1. YbPrSe₃ (Cmcm): hybrid DFT (HSE06) (remark: 4f levels left out) calculated energy band gap 1.1 eV